HSE06 predicts that AcLaTl2Se2S2 (P2/m) (+1.5% shear strain between [010] and [100]) has a calculated band gap of 2.54 eV.

PBEsol gives vacancy-ordered double perovskite cesium hexabromostannate(IV) (Fm-3m) (remark: doubtful) a mean electronic relative permittivity of 3.640 and a long-wavelength refractive index (mean over directions) of 1.908.

PBEsol gives ScCsS2 (R-3m) (remark: without LO-TO splitting) a highest zone-center phonon frequency of 318 cm⁻¹.

vdW-DF-C09 gives SrLaAg2Ga2 (P-3m1) (-1.2% uniaxial strain along [11-20]) (remark: doubtful: it relaxed to a cell whose proportions differ from the given one's by over 8%) a volume of 24.0 Å³ per atom.

r2SCAN predicts that Al2Ru2La (I4/mmm) (using the LaRu2Ga2 cell parameters) has a mean distance to the nearest neighbour of 2.599 Å and a mean distance from the Al site to its 5 nearest neighbours of 2.503 Å.

HSE06+D3 gives ScLuSe2BrCl (Pmm2) a volume of 28.2 Å³ per atom.

TPSS gives Fe2SrO6 (P-31m) (remark: not the ground state) a hole mass (harmonic mean over directions) of 3.434 m_e and a largest spin moment on one atom of 2.222 μB.

HSE06 predicts that Cd2Hg2SeTe3 (R3m) (remark: doubtful: the gap is so narrow that the bands may be inverted) has a hole mass (harmonic mean over directions) of 0.084 m_e.

HISS gives SnIrNiTi (I-4m2) (using the TiIrRhSn cell parameters) a net magnetic moment of 0.25 μB per atom.

MACE-MPA-0 (machine-learned potential) gives HfScMg (P4/nmm) a lowest optical phonon at the zone centre (negative if imaginary) of 64.02 cm⁻¹.

r2SCAN predicts that NbTiGe (P-62m) has a formation energy of -0.63 eV per atom.

PBEsol predicts that InAgCl4 (I-4) has a static dielectric constant of 5.9.